Calculated properties

strontium iron arsenide (SrFe₂As₂), (101)-cut slab, with a thickness of about 8 Å / DFT (r2SCAN) (remark: doubtful) / workfunction 3.50 eV